{"formula": "CaLaAgTe2Se", "sg": "Cmcm", "xc": "r2SCAN+rVV10", "EFG tensor eigenvalue V_zz for La [×10²¹ V/m²]": -1.48, "asymmetry parameter of the electric field gradient at La": 0.92, "magnitude of e²qQ/h at the La site [MHz]": 7.36, "max. NQR freq. (La) [MHz]": 1.43, "EFG tensor eigenvalue V_zz for Te [×10²¹ V/m²]": 16.7, "asymmetry parameter of the electric field gradient at Te": 0.13}
{"formula": "K2ThTeO6", "sg": "Fm-3m", "xc": "r2SCAN meta-GGA", "EFG tensor eigenvalue V_zz for K [×10²¹ V/m²]": 0.00, "EFG tensor eigenvalue V_zz for Th [×10²¹ V/m²]": 0.00, "EFG tensor eigenvalue V_zz for Te [×10²¹ V/m²]": 0.00, "EFG tensor eigenvalue V_zz for O [×10²¹ V/m²]": 10.6, "asymmetry parameter of the electric field gradient at O": 0.00, "magnitude of e²qQ/h at the O site [MHz]": 6.54}
{"formula": "NiV2Ge", "sg": "P4/mmm, No. 123", "xc": "r2SCAN meta-GGA", "EFG tensor eigenvalue V_zz for V [×10²¹ V/m²]": -2.34, "asymmetry parameter of the electric field gradient at V": 0.98, "magnitude of e²qQ/h at the V site [MHz]": 2.94, "max. NQR freq. (V) [MHz]": 0.565, "EFG tensor eigenvalue V_zz for Ni [×10²¹ V/m²]": -4.56, "asymmetry parameter of the electric field gradient at Ni": 0.00}
{"formula": "AgGdBaSe2S", "sg": "Cmcm, No. 63", "xc": "r2SCAN+rVV10", "EFG tensor eigenvalue V_zz for S [×10²¹ V/m²]": -4.18, "asymmetry parameter of the electric field gradient at S": 0.83, "magnitude of e²qQ/h at the S site [MHz]": 7.01, "max. NQR freq. (S) [MHz]": 3.89}
{"formula": "Sr4NTe2", "sg": "I4/mmm, No. 139", "xc": "r2SCAN+rVV10", "EFG tensor eigenvalue V_zz for N [×10²¹ V/m²]": 1.41, "asymmetry parameter of the electric field gradient at N": 0.00, "magnitude of e²qQ/h at the N site [MHz]": 0.695, "max. NQR freq. (N) [MHz]": 0.521, "EFG tensor eigenvalue V_zz for Te [×10²¹ V/m²]": -6.75, "asymmetry parameter of the electric field gradient at Te": 0.00}
{"formula": "SnNa2TeO6", "sg": "P21/c, No. 14", "xc": "r2SCAN meta-GGA", "EFG tensor eigenvalue V_zz for Na [×10²¹ V/m²]": -0.82, "asymmetry parameter of the electric field gradient at Na": 0.31, "magnitude of e²qQ/h at the Na site [MHz]": 2.07, "max. NQR freq. (Na) [MHz]": 1.05, "EFG tensor eigenvalue V_zz for Sn [×10²¹ V/m²]": -1.43, "asymmetry parameter of the electric field gradient at Sn": 0.97}
{"formula": "Ga2CoTi", "sg": "Cmcm, No. 63", "xc": "r2SCAN meta-GGA", "EFG tensor eigenvalue V_zz for Ti [×10²¹ V/m²]": -3.09, "asymmetry parameter of the electric field gradient at Ti": 0.01, "magnitude of e²qQ/h at the Ti site [MHz]": 18.4, "max. NQR freq. (Ti) [MHz]": 3.95, "EFG tensor eigenvalue V_zz for Co [×10²¹ V/m²]": -2.20, "asymmetry parameter of the electric field gradient at Co": 0.39}
{"formula": "Co6MgY12", "sg": "Im-3, No. 204", "xc": "r2SCAN meta-GGA", "EFG tensor eigenvalue V_zz for Y [×10²¹ V/m²]": -4.10, "asymmetry parameter of the electric field gradient at Y": 0.58, "EFG tensor eigenvalue V_zz for Mg [×10²¹ V/m²]": 0.00, "EFG tensor eigenvalue V_zz for Co [×10²¹ V/m²]": -4.42, "asymmetry parameter of the electric field gradient at Co": 0.92, "magnitude of e²qQ/h at the Co site [MHz]": 44.9}
{"formula": "Co2CsP6O18", "sg": "C2/m, No. 12", "xc": "r2SCAN+U", "EFG tensor eigenvalue V_zz for Cs [×10²¹ V/m²]": 7.99, "asymmetry parameter of the electric field gradient at Cs": 0.19, "magnitude of e²qQ/h at the Cs site [MHz]": 0.663, "max. NQR freq. (Cs) [MHz]": 0.141, "EFG tensor eigenvalue V_zz for Co [×10²¹ V/m²]": 10.9, "asymmetry parameter of the electric field gradient at Co": 0.92}
{"formula": "Ac3Mg2VO9", "sg": "P-3m1", "xc": "r2SCAN meta-GGA", "EFG tensor eigenvalue V_zz for Mg [×10²¹ V/m²]": 0.121, "asymmetry parameter of the electric field gradient at Mg": 0.00, "magnitude of e²qQ/h at the Mg site [MHz]": 0.581, "max. NQR freq. (Mg) [MHz]": 0.174, "EFG tensor eigenvalue V_zz for V [×10²¹ V/m²]": 0.50, "asymmetry parameter of the electric field gradient at V": 0.00}
{"formula": "Ba2Al", "sg": "I4/mmm", "xc": "r2SCAN+rVV10", "EFG tensor eigenvalue V_zz for Ba [×10²¹ V/m²]": 4.30, "asymmetry parameter of the electric field gradient at Ba": 0.04, "magnitude of e²qQ/h at the Ba site [MHz]": 24.6, "max. NQR freq. (Ba) [MHz]": 12.3, "EFG tensor eigenvalue V_zz for Al [×10²¹ V/m²]": -0.61, "asymmetry parameter of the electric field gradient at Al": 0.10}
{"formula": "RhMgEu", "sg": "P-62m, No. 189", "xc": "r2SCAN meta-GGA", "EFG tensor eigenvalue V_zz for Eu [×10²¹ V/m²]": -3.40, "asymmetry parameter of the electric field gradient at Eu": 0.79, "magnitude of e²qQ/h at the Eu site [MHz]": 74.2, "max. NQR freq. (Eu) [MHz]": 20.3, "EFG tensor eigenvalue V_zz for Mg [×10²¹ V/m²]": -0.64, "asymmetry parameter of the electric field gradient at Mg": 0.32}